DFT results

compound, space group, case, functional, remark, result
adsorbed SiBr on W(110), -, -, RPBE//rev-vdW-DF2, the same calculation in rev-vdW-DF2 missed its lab check, "reaction energy to form it from the gases SiH4, HBr and H2 -2.23 eV"
otherwise Cl-terminated Si(001)-(2×1), -, "reaction PH3(g) → PH2* + H* (dissociative adsorption) at the two atoms of one dimer (bare Si and bare Si), surface cell area 2.36 nm²", r²SCAN+rVV10, -, "ZPE correction to the activation barrier, relative to the adsorbed state -0.10 eV; ZPE correction to the transition state energy, referenced to the separated reactants 0.01 eV; zero-point energy correction to the adsorption energy before reaction 0.11 eV; zero-point energy correction to the reaction energy from the separated reactants to the product 0.07 eV"
As + Rh system (two neutral atoms in free space), -, "different orbitals for different spins, lowest state found", scalar-relativistic LDA, unlike r2SCAN's, net number of unpaired spins at a separation of 1.2 Å 0.00
oxygen vacancy (V_O) close to the interface between amorphous SiO2 and amorphous InGaZnO4 (model 2), -, "distance to interface 2 = 2.1 Å, in a-InGaZnO4, nearest neighbors 1 × Ga, 2 × In, 1 × Zn", HSE06, one site in one model; not converged with the cell's size; a charge may be bound only by the small cell; a lower structure may be missing; this method missed its lab check, effective U for charge state +1 -1.62 eV
amorphous Ga-Zn-O with Ga:Zn = 5:1, -, "Ga atom (bonded to 5 O; 2.39 Å from the defect) at interstitial H (charge +1; as a hydroxyl; nearest metals Ga at 2.3 Å, Ga at 2.4 Å, Zn at 2.4 Å, Ga at 2.7 Å and Ga at 2.8 Å)", HSE06 on r²SCAN geometries, such values missed their lab check; a learned potential made the glass, ⁷¹Ga QCC (C_Q) -22.3 MHz
"Rh(CH2CHCH2)3* on CO-precovered Rh(111), 5.7 CO nm⁻²", -, 1.57 nm² surface supercell, rev-vdW-DF2, -, "shortest interfacial C–Rh bond, adsorbate C to surface Rh 2.12 Å; longest Rh–C bond in the adsorbed species 2.46 Å; maximum C-C bond length within the adsorbate 1.46 Å"
Ni on W's site in free-standing monolayer 2H-WSe2, -, -, rev-vdW-DF2, such values missed their lab check, (−1/−2) thermodynamic transition level above the valence band edge 1.89 eV; (−1/−2) thermodynamic transition level below the conduction band edge -0.29 eV; ε(-1/-2) vs. vacuum -3.42 eV
β-trisilicon tetranitride, -, "Ir_i defect, net magnetization 0 μB (q = +3), 1 μB (q = +2)", r2SCAN, -, ΔQ in the one-dimensional configuration coordinate diagram (+3/+2) 1.80 amu^½ Å; largest atomic displacement between the +3 and +2 charge states 0.28 Å
HI_ads → H_ads + I_ads on the (111) surface of molybdenum, -, -, RPBE//rev-vdW-DF2, not checked against measurements, reaction energy for separately adsorbed reactants and products -2.45 eV
"4H-SiC(0001), with one OH on each top Si atom", -, "ordered monolayer of the silanetriol C18H40O3Si (O-H* + R-Si(OH)3 → O-Si(OH)2R* + H2O, R = octadecyl), surface density 4.88 molecules per nm², 2 in each cell", r²SCAN+rVV10 on rev-vdW-DF2 geometries, this kind of calculation missed its lab check; on the hexagonally stacked one of this polytype's two terraces; such changes were mostly too negative; the silanes aren't cross-linked, "surface-dipole contribution to the work function change on coating (vacuum-level step, no band bending) 0.91 eV"
low-density amorphous structure of InGaZnO4 at 4.75 grams per cubic centimetre, -, "O atom (neighbours Ga at 1.84 Å (which has 3 O), In at 2.14 Å (5 O), In at 2.17 Å (5 O); 2.83 Å from the defect) at interstitial H (charge -1; as H on metal; nearest metals Ga at 1.6 Å, Zn at 2.1 Å, Ga at 3.2 Å, Zn at 3.4 Å and In at 3.7 Å)", LAK ΔSCF on r²SCAN geometries, "not checked against measurements; a learned potential made the glass; usually not the lowest form at this charge; without the cell's charged background, about 0.2 eV higher per unit of positive charge", XPS chemical shift ΔE_b of the O 1s level relative to its mean in the defect-free film -0.85 eV
a regular Hf-O bond near the interface of amorphous HfO2 on amorphous InGaZnO4, -, "2.3 Å into the amorphous HfO2 from interface 1, total charge 0, reaction: Hf-O + H2 → Hf-H + H-O", HSE06, one path at one site in one model; not checked against measurements, "initial-state energy relative to the isolated neutral site and gas-phase H2 1.40 eV; TS energy referenced to the separated reactants, neutral site and gas-phase H2 1.77 eV; energy change from the isolated neutral site and gaseous H2 to the final state 1.32 eV"
reaction Rh(acac)* → Rh(CH3C(O)CHC(CH2)O)* + H* on Si-terminated MnP-type RhSi(011) (axes b < a < c), -, acac: acetylacetonate, harmonic transition-state theory on rev-vdW-DF2, "this method missed its lab check on barriers; the barrier may be too low, as DFT didn't follow the whole path", log₁₀ of the forward rate constant k_f (s⁻¹) at 200 °C 7.4; log₁₀ of the forward rate constant k_f (s⁻¹) at 300 °C 8.5; log₁₀ of the forward rate constant k_f (s⁻¹) at 400 °C 9.2; base-10 logarithm of the per-site reverse rate constant in s⁻¹ at 300 °C and unit coverages 13.1
reaction [Cd(H2PO4)(H2O)5]⁺(aq) ⇌ [Cd(HPO4)(H2O)5](aq) + H⁺(aq), -, "ligand, in any protonation state: phosphate", r²SCAN-D4/SMD//B3LYP-D4 with 12 explicit outer waters, the same calculation in ωB97M-V/SMD missed its lab check; the method's mean absolute error on like measurements is 2.6 log units, ionisation constant pKa at 25 °C 2.7
reaction [CH3][N]1[Si]2[N]([CH3])[C]12[CH3]* → cyclo[C(CH3)N(CH3)SiN(CH3)]* on Ir(111), -, -, optB88-vdW//rev-vdW-DF2, the same calculation in rev-vdW-DF2 missed its lab check; an earlier saddle may be higher; further bonds break past the saddle, "intrinsic activation energy of the surface step, from the adsorbed reactant 1.09 eV"
tetragonal B2Rh5Sc3, P4/mbm, r2SCAN-relaxed structure, r²SCAN with spin–orbit coupling + Boltzmann transport with a constant mean free path, the same calculation in r2SCAN missed its lab check; so anisotropic that a polycrystal's value can lie far from the mean, n_H(295 K) from the magnitude of the mean Hall coefficient 0.626 ×10²² cm⁻³; Hall mobility at 295 K divided by the mean free path in nm 5.51 cm2/V·s
HfO2, Pca21, "N on O's site next to a vacancy of O, in its lowest form at each charge", r2SCAN, not checked against measurements, "lowest eigenvalue of the elastic dipole tensor in charge state -1, with the Fermi level at the VBM (positive for lattice expansion) -1.1 eV; intermediate principal double-force moment of the defect (elastic dipole, positive = expansive), charge -1, Fermi level at the top of the valence band -0.5 eV; elastic dipole tensor, max. principal value (q = -1, E_F at VBM, > 0 for expansion) 4.2 eV"
Si4O5N2 with an amorphous structure, -, one Kr atom, transition-state theory on PBE0-D3(BJ) on r²SCAN+rVV10 geometries, not checked against measurements; a learned potential made the glass; uncertain by an order of magnitude or more; a real film may be far more permeable, "base-10 logarithm of the dilute-gas permeability P in mol/(m s Pa) at 25 °C, median across 5 cells -66.1; base-10 logarithm of the dilute-gas permeability P in mol/(m s Pa) at 200 °C, median across 5 cells -46.9; base-10 logarithm of the dilute-gas permeability P in mol/(m s Pa) at 400 °C, median across 5 cells -37.2; base-10 logarithm of the dilute-gas permeability P in mol/(m s Pa) at 900 °C, median across 5 cells -27.3"
polar orthorhombic (Pca21) ZrO2 with In on 3.12% of the cation sites and Nb on 3.12% of the cation sites, -, "stress-free, one quasi-random Zr30InNbO64 cell, lowest unconstrained path found for polarization reversal in 32 formula units", r²SCAN+rVV10, -, volume per cation site (TS) 33.95 Å^3; computed E_gap (at the transition state) 3.81 eV
oxygen vacancy (V_O) close to the interface between amorphous HfO2 and amorphous InGa3Zn2O8, -, "distance to interface 2 = 1.7 Å, in a-InGa3Zn2O8, nearest neighbors 2 × Ga, 1 × In, 1 × Zn", HISS, one site in one model; the glass itself may hold the carrier; a nearby site is lower; a lower state of another sort isn't counted; includes a wider rearrangement of the stack; not converged with the cell's size; a lower structure may be missing; the same calculation in HSE06 missed its lab check, Fermi level above the amorphous InGa3Zn2O8 VBM at which charge states +2 and 0 have equal formation energy 3.59 eV
monoclinic AlAu, P21/m, "vacancy-mediated Al self-diffusion jump, atom moves 3.43 Å from the 2e aluminum site lying 2.61 Å from its nearest neighbor, gold, to a symmetry-related site, a shift of (0, -1, 0) in direct coordinates, unit cell with β = 92°", r2SCAN, not checked against measurements; the jump passes through an intermediate minimum, saddle-point energy relative to the initial state 0.51 eV
bond-breaking step that turns adsorbed CH2NCH into adsorbed CHNCH plus hydrogen adatom on Al/Co-terminated CoAl(110), -, -, optB88-vdW//rev-vdW-DF2, not checked against measurements, reaction energy for separately adsorbed reactants and products 0.09 eV
the gas-phase dissociation MoCl4(NEtMe) → MoCl3(NEtMe) + Cl, -, -, B2GP-PLYP-D3(BJ)//ωB97X-D3(BJ), not checked against measurements, dissociation energy at 0 K 2.48 eV
gas-phase reaction SeH(vinyl) → SeH2 + C2H2, -, -, ωB97M(2)//PBE0-D3(BJ), not checked against measurements, "heat of reaction at 298 K (ΔH, negative if exothermic) 131.1 kJ mol⁻¹"
a-In–Ga–Zn–O with cation ratio In:Ga:Zn = 3:1:2, -, "O atom (of a hydroxyl; neighbours In at 2.21 Å (which has 6 O), In at 2.21 Å (5 O), In at 2.21 Å (6 O); H at 0.999 Å; 1.0 Å from the defect) at interstitial H (charge +1; as a hydroxyl; nearest metals Ga at 2.4 Å, In at 2.6 Å, In at 2.6 Å, Zn at 2.7 Å and In at 2.8 Å)", r²SCAN ΔSCF, "a learned potential made the glass; without the cell's charged background, about 0.2 eV higher per unit of positive charge", XPS chemical shift ΔE_b of the O 1s level relative to its mean in the defect-free film 1.23 eV
Si + Br system (two neutral atoms in free space), -, best candidate found for the electronic ground state, scalar-relativistic r²SCAN, -, E_HOMO at R = 0.2 Å -4.29 eV; E_HOMO at R = 0.25 Å -3.95 eV; E_HOMO at R = 0.3 Å -3.28 eV; E_HOMO at R = 0.35 Å -4.42 eV; E_HOMO at R = 0.4 Å -3.93 eV; E_HOMO at R = 0.45 Å -3.07 eV
the gas-phase dissociation SiH(NEt2) → Si(NEt2) + H, -, -, PBE0-D3(BJ)//ωB97X-D3(BJ), not checked against measurements, dissociation energy at 0 K 3.05 eV
hcp Ru(10-10) roughened by a compact island of about half a monolayer of its own atoms, -, "cut with its top layer 0.78 Å above the next, 92 Å² surface cell", r2SCAN, not checked against measurements, share of surface-reflected electrons that conserve k∥ 0.34; R_inter (fraction of electrons reflected into another band) 0.61
"SiH(CH3)3 + SiH4 → CH3Si(CH3)2SiH3 + H2 (silylation, gas phase)", -, -, PW6B95-D3(BJ)//ωB97X-D3(BJ), not checked against measurements, heat of reaction ΔH at 298 K 13.9 kJ mol⁻¹
"Pca2₁ HfO2 with 6.25% Ni on cation sites, compensated by vacancies on 3.12% of O sites", -, "fully relaxed, one Hf30Ni2O62 special quasirandom structure (SQS), single-domain, x_1 along the long axis and x_3 along P, with P referenced to fluorite", HSE06, not checked against measurements, elastic stiffness constant C44 84 GPa; elastic stiffness constant C55 78 GPa; elastic stiffness constant C66 108 GPa
the gas-phase reaction AlH2(CH3) → AlH + CH4, -, -, transition-state theory on CCSD(T)//PBE0-D3(BJ) with Lindemann falloff, the same calculation in ωB97M-V missed its lab check on main-group rates, log10 of the pressure-dependent rate constant in s⁻¹ at 300 °C and 100 Pa of N2 -14.7
TiBr4 adsorbed on Si-terminated C49-TiSi2(021) (axes a < c < b), -, -, optB88-vdW//rev-vdW-DF2, "the same calculation in rev-vdW-DF2 missed its lab check; some starts fell apart, so it may be short-lived", "E_ads (negative if bound) -0.66 eV; formation energy relative to Ti(s), HBr(g) and H2(g) -5.82 eV"